Calculated properties

* C₆Al₂Cl₁₀N₂S₄ in P-1, uniaxial [001] strain of +1%: rVV10 (remark: doubtful) harmonic average of the effective mass of holes over crystal directions 2.897 m₀
* ordered In₀.₂Sc₀.₈N in I4/m, under biaxial strain of +1.5% in the (001) plane: LAK harmonic average of the effective mass of holes over crystal directions 0.465 m₀, ΔE vs. the undeformed cell 5.896 meV per atom, average in-plane stress (σxx + σyy)/2 (tensile > 0) 5.636 GPa
* BiPTe₂S₄ in P1: DFT (LDA) (remark: doubtful) harmonic average of the effective mass of holes over crystal directions 0.857 m₀
* ordered CdSe₀.₇₅Te₀.₂₅ in Cm, under biaxial strain of -1.2% in the (100) plane: DFT-PBEsol (remark: doubtful: the gap is so narrow that the bands may be inverted) harmonic average of the effective mass of holes over crystal directions 0.130 m₀
* barium metaniobate (BaNb₂O₆) in Pmma, under biaxial strain of +1.6% in the (010) plane: DFT-PBEsol (remark: doubtful) harmonic average of the effective mass of holes over crystal directions 2.051 m₀
* C₈H₈OSe₂ in P-1, external pressure of 1 GPa: rVV10 harmonic average of the effective mass of holes over crystal directions 2.205 m₀
* CuNCO in Cm: DFT (LDA) (remark: doubtful) harmonic average of the effective mass of holes over crystal directions 3.471 m₀
* CaMgAl₂O₅ in Cm: DFT (r2SCAN) (remark: doubtful) harmonic average of the effective mass of holes over crystal directions 1.372 m₀
* KLiInAs in R3m: DFT (LDA) harmonic average of the effective mass of holes over crystal directions 0.442 m₀
* HgMn₂Zn₂STe₄ in P1: HLE16 harmonic average of the effective mass of holes over crystal directions 0.408 m₀, maximum site-projected spin moment 4.552 μ_B
* Sn₃S₅Te in P31m: SG4 (remark: doubtful) harmonic average of the effective mass of holes over crystal directions 0.989 m₀
* LaTaN₂O in Fmmm, uniaxial [100] strain of -1.5%: hybrid DFT (HSE06) (remark: doubtful) harmonic average of the effective mass of holes over crystal directions 0.321 m₀
* dolomite CaMgC₂O₆ in R-3, uniaxial [11-20] strain of +0.8%: DFT (r2SCAN) (remark: doubtful: two programs disagree under PBEsol) harmonic average of the effective mass of holes over crystal directions 3.988 m₀
* InAs₇O₁₂ in P1: TASK (remark: doubtful) harmonic average of the effective mass of holes over crystal directions 2.667 m₀
* SrSbO₃ in C2/m: mBJ (remark: doubtful) harmonic average of the effective mass of holes over crystal directions 0.865 m₀
* InBiSe2 in R3m, +1% uniaxial strain along [1-100]: r²SCAN+rVV10 harmonic average of the effective mass of holes over crystal directions 0.239 m₀, ΔE vs. the undeformed cell 0.374 meV per atom, uniaxial stress (tension positive) 0.413 GPa